Calculated properties

Compound; Symmetry; Functional; Result
YbFe(PO4)2; C2/m; r²SCAN+U; calculated min. direct gap 0.68 eV
Hf₂CuGe₄; No. 63; r2SCAN; "CIELAB lightness L* 80; CIE a* 0.00; colour coordinate b* 6; chroma C* 6"
Lu3Ni8Al; P63/mmc; r2SCAN; "zz component of the Al electric-field-gradient tensor in its principal axis system -2.89 ×10²¹ V/m²; η of the EFG at Al 0.00; modulus of the aluminum nuclear quadrupole coupling e²Qq/h 10.2 MHz; highest pure quadrupole resonance frequency of aluminum 3.07 MHz"
RbMnF₄·H₂O; No. 15; r²SCAN+U; "n(Rb 4p) per atom summed over filled states 6.0; occupied Rb 4p band centre relative to the VBM -8.67 eV; n(Mn 3d) per atom summed over filled states 4.8; occupied Mn 3d band centre relative to the VBM -3.57 eV; n(O 2p) per atom summed over filled states 5.0; occupied O 2p band centre relative to the VBM -4.32 eV"